Compound, Space group, System, Functional, Remark, E_f [eV]
AlMnSc, Imma, "neutral Sc-on-Mn antisite defect, 36-atom cell, from the pure elements", MACE-MPA-0 (machine-learned potential), -, 0.71
CoAl2, P4/mmm, "neutral Co interstitial, 24-atom cell, Al-rich", BEEF-vdW, -, 0.25
Zn3Hg2Se5, Cm, "neutral Se-on-Hg antisite defect (site 2 of 2), 30-atom cell, from the pure elements", SG4, doubtful: it includes the strain energy of another functional's geometry, 1.45
Ti8Ru3Pd, P4/mmm, "neutral Pd vacancy, 48-atom cell, from the pure elements", r²SCAN, -, 2.51
SnRuU, P31m, "neutral Sn vacancy, 27-atom cell, from the pure elements", PBEsol+D3(BJ)-ATM, doubtful: it includes the strain energy of another functional's geometry, 1.59
In2AgAu9, P4/mmm, "neutral Au vacancy (site 4 of 4), 24-atom cell, from the pure elements", LDA, doubtful: it includes the strain energy of another functional's geometry, 1.20
Sn3GeSi12, Cm, "neutral Sn-on-Si antisite defect (site 5 of 12), 32-atom cell, from the pure elements", LDA, doubtful: it includes the strain energy of another functional's geometry, 0.51
ZrHfSe3Te, Pm, "neutral Se-on-Te antisite defect (next to 1 Hf and 2 Zr), 24-atom cell, from the pure elements", PET-OMat-S+D3(BJ) (machine-learned potential), -, -0.71
InGa6P2As5, Cm, "neutral Ga vacancy (site 6 of 6), 42-atom cell, from the pure elements", HSE, doubtful: it includes the strain energy of another functional's geometry, 4.41
Zn3Rh4Mg, R-3m, "neutral Rh-on-Mg antisite defect, 32-atom cell, from the pure elements", PET-OMAD-S (machine-learned potential), -, 1.23
Al3Ru8Ti5, P2/m, "neutral Ru vacancy (next to 6 Ru and 8 Ti), 32-atom cell, from the pure elements", r2SCAN+SOC, doubtful: it includes the strain energy of another functional's geometry, 3.12
Ga3InN2As2, Pm, "neutral interstitial As, 32-atom cell, from the pure elements", HSE, doubtful: it includes the strain energy of another functional's geometry, 1.61
TiZr3SeTe7, P3m1, "neutral Zr vacancy (site 3 of 3), 36-atom cell, from the pure elements", rVV10, -, 4.49
AlLaGeO5, C2/c, "neutral Ge vacancy, 48-atom cell, from the pure elements", r²SCAN, -, 7.41
Ni2PtMo, I4/mmm, "neutral Mo vacancy, 32-atom cell, from the pure elements", SOGGA, -, 1.45
ZnLa3O, Imma, "neutral La vacancy (13-fold site), 30-atom cell, from the pure elements", HSE, doubtful: it includes the strain energy of another functional's geometry, 1.21